r2SCAN run on Pt2PdIn in P21/m finished: ΔHf = -0.4 eV per atom
r2SCAN run on monoclinic CeI3O9 in P21/c finished: ΔHf = -1.0 eV per atom; vs experimental value: CeI3O9 (phase not stated): formation enthalpy -1.107 eV/atom (298.15 K)
r2SCAN run on Fe4Pd15Bi in P4/mmm finished: ΔHf = -0.2 eV per atom
r2SCAN run on trigonal KRbTeF6 in P3 finished: ΔHf = -2.6 eV per atom
r2SCAN run on tetragonal Zn2Rh2LaB in P4/mmm finished: ΔHf = -0.6 eV per atom
r2SCAN run on tetragonal RhFeYGe2 in I-4m2 finished: ΔHf = -0.7 eV per atom
r2SCAN+U run on monoclinic IrPuCsO6 in C2/m finished: ΔHf = -1.9 eV per atom
r2SCAN run on tetragonal AlZnCu2Pt2Ti2 in P-4m2 finished: ΔHf = -0.7 eV per atom
r2SCAN+rVV10 run on monoclinic CdHg2GeF6 in C2/m finished: ΔHf = -2.0 eV per atom
r2SCAN+rVV10 run on tetragonal NbRb2Br4Cl2 in I4/mmm finished: ΔHf = -1.7 eV per atom
r2SCAN+rVV10 run on monoclinic VZrSe4 in C2/m finished: ΔHf = -1.2 eV per atom
r2SCAN run on orthorhombic Ir2Rh3Cr3 in Immm finished: ΔHf = -0.2 eV per atom